Calculated properties

* SrAg2S2 in I41/amd, -2% uniaxial strain along [110]: PET-OMat-S (machine-learned potential) V/N 24.3 Å^3/atom
* MgHgSe2 in P4/mmm: PET-OMat-S (machine-learned potential) V/N 23.0 Å^3/atom
* Ti3Rh in Pm-3n: vdW-DF-C09 V/N 15.3 Å^3/atom
* Ga2Al3P3Sb2 in R3m: SevenNet-l3i5 (machine-learned potential) V/N 24.1 Å^3/atom